{"formula": "a-In-Zn-O (cation ratio In:Zn = 2:1)", "case": "H atom (of a hydroxyl; nearest O at 0.997 and 1.69 Å; its O has In at 2.08 Å (which has 5 O), In at 2.10 Å (5 O)) at interstitial H (charge +1; as a hydroxyl; nearest metals Zn at 2.5 Å, In at 2.6 Å, In at 2.7 Å, In at 3.1 Å and Zn at 3.1 Å)", "xc": "LAK on r²SCAN geometries", "remark": "such values missed their lab check, which had only other elements; a learned potential made the glass; includes a lasting rearrangement of the glass", "²H NMR quadrupolar coupling parameter C_Q [MHz]": 0.197, "electric field gradient asymmetry parameter": 0.11}
{"formula": "clean wurtzite ZnO(10-10)", "case": "surface Zn atom (bonded to H and 3 O; level with the adsorbate-free surface's top heavy atom) beside reacted Si2H6 (split into H4Si2 (on O and Zn) and 2 × H (on Zn)), at a coverage of 0.75/nm²", "xc": "r²SCAN on r²SCAN+rVV10 geometries", "remark": "other products may be lower", "Bader atomic charge q(Zn) in the electronic ground state [e]": 1.19, "Bader charge on Zn in the core-hole state, including the charge of the hole [e]": 1.75}
{"formula": "bixbyite In2O3", "sg": "Ia-3, no. 206", "case": "Ga-N pair (GaIn–NO), energetically preferred configuration in each charge state", "xc": "r2SCAN", "remark": "not checked against measurements", "lowest principal value of the force dipole tensor at defect charge q = -1, Fermi level at the top of the valence band (positive when it dilates the crystal) [eV]": -6.4, "intermediate principal value of the force dipole tensor (elastic dipole, positive for dilation of the crystal) in the -1 charge state, EF at the valence band top [eV]": -5.5, "maximum eigenvalue of the elastic dipole tensor Pij for q = -1 and EF = E_VBM (positive = expansive) [eV]": -4.4}
{"formula": "Ir-Al compound IrAl", "sg": "Pm-3m, no. 221", "case": "vacancy-mediated migration of Ag, substituting for Ir, as a complex with a vacant Ir site", "xc": "optB86b-vdW on r²SCAN geometries", "remark": "not checked against measurements", "solute–vacancy binding enthalpy at 0 K (positive when the pair is bound) [eV]": -0.04}
{"formula": "polar orthorhombic Hf0.25Zr0.75O2 with Si substituting for 6.25% of the cations", "case": "cell and ions relaxed to zero stress, single Zr23Hf7Si2O64 SQS cell, single-domain state, 1 along the long axis, 3 along P measured from the fluorite phase", "xc": "r²SCAN+rVV10", "remark": "not checked against measurements; a more distorted form of the stress-free polar phase is lower", "effective d33,f of a film clamped by its substrate, along c [pm/V]": -5.51}
{"formula": "the reaction MoH2(EtCp)2* → MoH2(EtCp)* + (EtCp)* on Mo(110) precovered with 9.1 H per nm²", "case": "1.75 nm² cell", "xc": "harmonic transition-state theory on RPBE//rev-vdW-DF2", "remark": "an adsorbate's ring lies on the surface, and has nearly left its metal; only an estimate, as no saddle converged; may be too fast, as any rise to the separated fragments isn't counted", "200 °C forward rate constant, log10(k/s⁻¹)": 7.6, "300 °C forward rate constant, log10(k/s⁻¹)": 8.5, "400 °C forward rate constant, log10(k/s⁻¹)": 9.2}
{"formula": "a 4-atom Sb cluster on Co(0001)", "case": "lowest form found, unreacted with the surface", "xc": "RPBE", "remark": "the same calculation in r2SCAN+rVV10 missed its lab check; a larger cell may hold a lower, longer shape", "per-atom dissociation energy of the supported cluster into isolated adatoms [eV]": 0.11, "energy to remove one atom from the cluster as an isolated adatom [eV]": 0.11, "Eb/n relative to isolated gas-phase atoms (positive = bound) [eV]": 3.38, "fragmentation energy, N → 2 + 2 atoms, both fragments adsorbed [eV]": 0.04}
{"formula": "fcc Cu Σ5(210)[001] symmetric tilt grain boundary with substitutional W", "case": "boundary area 0.14 nm² per tungsten atom, laterally clamped tension normal to the boundary at 0 K, bicrystal with 30 sites, least width 3.6 Å, boundary spacing 12 Å, clean bicrystal length as gauge length, tension counted positive", "xc": "r2SCAN", "stress along the loading direction at 18% strain [GPa]": 20.8, "stress along the loading direction at 21% strain [GPa]": 21.7, "stress along the loading direction at 24% strain [GPa]": 22.1, "stress along the loading direction at 25.5% strain [GPa]": 22.1, "stress along the loading direction at 26.25% strain [GPa]": 22.0}
{"formula": "GaN(10-10), with one F on each top Ga and one H on each top N", "case": "etch step *GaF + *NH + HCl(g) → *GaF-Cl + *NH-H (HCl splitting its H-Cl bond over GaF and NH), 0.99 nm² cell", "xc": "HSE06-D3(BJ)//r²SCAN+rVV10", "remark": "not checked against measurements", "E_act (adsorbed reactants → TS) [eV]": 2.03, "relative TS energy (separated reactants = 0) [eV]": 1.55, "reverse activation barrier [eV]": 0.59}
{"formula": "C at the Si site with added H near the SiO2/Si(001) interface, interface structure 3", "case": "d_int = 3.6 Å (in Si, from interface #1)", "xc": "r2SCAN", "remark": "one site in one model; the same calculation in HSE06 missed its lab check", "(0/-1) charge transition level above the Si VBM [eV]": 0.60}
{"formula": "reactant complex of the gas-phase ligand exchange Cu(dmap)2 + Zn(C2H5)2 → Cu(C2H5)(dmap) + Zn(C2H5)(dmap)", "case": "doublet; dmap: 1-dimethylamino-2-propoxide", "xc": "ωB97M-V//ωB97X-D3(BJ)", "remark": "not checked against measurements", "enthalpy relative to the separated reactants at 298 K [kJ/mol]": -70.0}
{"formula": "β-N4Si3", "case": "Si-H pair (Si_N–H_i), N site in a shell of 3 Si, mean radius 1.74 Å, charge states 0 and -1 with net moments of 0 μB and 1 μB respectively", "xc": "DD-r²SCAN", "remark": "one charge is never the lowest (negative U)", "mass-weighted structural difference ΔQ = (Σ mi ΔR_i²)^½ between charge states 0 and -1 [amu^½ Å]": 3.41, "max. atomic displacement, 0/-1 [Å]": 1.16}
{"formula": "alpha-cristobalite SiO2 (101) surface, single silanol coverage 4.9 /nm²", "case": "reaction O-H* + Co(acac)2 → O-Co(acac)* + Hacac (first ligand exchange), surface supercell of 1.63 nm²", "xc": "r²SCAN+rVV10", "Bader charge of the reacting H atom at the transition state [e]": 0.65, "Bader charge of the reacting Co atom at the transition state [e]": 1.44}
{"formula": "TS of the protolysis RuF5(g) + CH3CH2OH(g) → Ru(CH3CH2O)F4(g) + HF(g)", "case": "quartet path", "xc": "ωB97X-D3(BJ)", "r_H–F (forming bond) [Å]": 1.05, "MBO(H···F) for the bond being formed": 0.66}
{"formula": "(100)-oriented orthorhombic Hf0.5Zr0.5O2 on amorphous SiO2", "case": "Si atom (bonded to 4 O at 1.56 to 1.66 Å; 3.5 Å from the defect's centre; 0.9 Å into the amorphous SiO2 from the interface) at an O vacancy with 2 Al in place of Hf and Zr beside it (charge +2; 1.2 Å into the orthorhombic Hf0.5Zr0.5O2 from the interface) in a stack", "xc": "HSE06 ΔSCF", "remark": "atoms' shifts narrowly missed their lab check; one small model of the interface; the alloy is an ordered stand-in; the frozen core made Si's shifts 12% too large in test molecules", "Si 2p chemical shift relative to the same atom in the absence of the defect [eV]": 0.65}
{"formula": "tungsten carbide (W2C)", "sg": "P-31m, no. 162", "case": "F interstitial defect (F_i), F incorporated from HF with loss of H2, at its preferred site coordinated to 8 C and 6 W", "xc": "r²SCAN+rVV10 on rescaled r²SCAN geometries", "remark": "not checked against measurements", "dissolution energy neglecting zero-point vibrations [eV]": 2.65, "zero-point-corrected dissolution energy (zero-point term from r²SCAN) [eV]": 2.57}